Compound; Space group; System; Functional; Result
SrGeCl; R-3m; -; r²SCAN; "crystal density 3.790 g/cm3; mean NN distance 2.789 Å; a-axis lattice constant 4.246 Å; lattice constant c 32.95 Å; avg. NN distance at the Cl site (4 neighbors) 3.110 Å"
CaLaPrZn; I4/mmm; -; PBEsol; "crystal density 5.189 g/cm3; mean NN distance 3.251 Å; a-axis lattice constant 5.373 Å; average bond length from La to its 5 closest atoms 3.107 Å; average bond length from Pr to its 5 closest atoms 3.069 Å"
CdZnS2; Pmn21; -; HSE06; "crystal density 4.454 g/cm3; mean NN distance 2.394 Å; a-axis lattice constant 3.978 Å; lattice parameter b 8.032 Å; lattice constant c 5.646 Å; avg. NN distance at the Cd site (4 neighbors) 2.533 Å"
tetragonal ReFeNb10; I4/mmm; -; r²SCAN; "crystal density 9.431 g/cm3; mean NN distance 2.792 Å; a-axis lattice constant 4.576 Å; lattice constant c 19.70 Å; avg. NN distance at the Fe site (8 neighbors) 2.757 Å"
YAg4Zn2; I4/mmm; -; r²SCAN; "crystal density 8.546 g/cm3; mean NN distance 2.737 Å; a-axis lattice constant 6.950 Å; lattice constant c 5.239 Å; average bond length from Ag to its 11 closest atoms 2.903 Å"
tetragonal Pb2C; I-4m2; -; r²SCAN; "crystal density 9.458 g/cm3; mean NN distance 2.468 Å; a-axis lattice constant 3.687 Å; lattice constant c 22.03 Å; average distance from the Pb site to the atoms in its nearest-neighbour shell 2.640 Å"
orthorhombic Al3GaIn2As6; C222; -; r²SCAN; "crystal density 4.674 g/cm3; mean NN distance 2.493 Å; a-axis lattice constant 5.819 Å; lattice parameter b 17.45 Å; lattice constant c 5.808 Å; avg. NN distance at the As site (4 neighbors) 2.520 Å"
AuCu5; P-62m; -; r²SCAN; "crystal density 11.34 g/cm3; mean NN distance 2.574 Å; a-axis lattice constant 4.524 Å; lattice constant c 4.254 Å; avg. NN distance at the Cu site (12 neighbors) 2.606 Å"
trigonal TiNb2TaN4; P3m1; -; r²SCAN; "crystal density 9.249 g/cm3; mean NN distance 2.200 Å; a-axis lattice constant 2.937 Å; lattice constant c 11.31 Å; avg. NN distance at the Ti site (6 neighbors) 2.181 Å"
cubic Cu3Ni; Pm-3m; -; r²SCAN; "crystal density 9.297 g/cm3; mean NN distance 2.506 Å; a-axis lattice constant 3.545 Å; avg. NN distance at the Cu site (12 neighbors) 2.506 Å"
BaNiSn2; R-3m; -; r²SCAN; "crystal density 6.629 g/cm3; mean NN distance 2.878 Å; a-axis lattice constant 4.393 Å; lattice constant c 19.49 Å; avg. NN distance at the Ni site (6 neighbors) 2.671 Å"
monoclinic V6C3N2; C2/m; -; r²SCAN; "crystal density 5.868 g/cm3; mean NN distance 1.964 Å; a-axis lattice constant 5.048 Å; lattice parameter b 8.775 Å; lattice constant c 5.018 Å; angle β between the conventional lattice vectors a and c 109.7 deg"
orthorhombic Cu5Mg; Cmmm; -; r²SCAN; "crystal density 7.627 g/cm3; mean NN distance 2.545 Å; a-axis lattice constant 3.691 Å; lattice parameter b 10.89 Å; lattice constant c 3.704 Å; avg. NN distance at the Cu site (12 neighbors) 2.594 Å"
B2 GaCo; -; under uniaxial strain of +2% in the [001] direction; r²SCAN; "crystal density 9.259 g/cm3; mean NN distance 2.466 Å; shortest Ga–neighbor distance in the first coordination shell 2.466 Å; d_max from Ga to its first coordination shell 2.466 Å; mean transverse normal strain -0.835 %"
tetragonal GaAl2EuSi; I4mm; -; PBEsol; "crystal density 5.344 g/cm3; mean NN distance 2.641 Å; a-axis lattice constant 4.148 Å; lattice constant c 10.97 Å; avg. NN distance at the Eu site (16 neighbors) 3.309 Å"
Ni4Al3Ge; Im-3m; -; r²SCAN; "crystal density 6.833 g/cm3; mean NN distance 2.484 Å; a-axis lattice constant 5.736 Å; average bond length from Al to its 8 closest atoms 2.484 Å; average bond length from Ge to its 8 closest atoms 2.484 Å"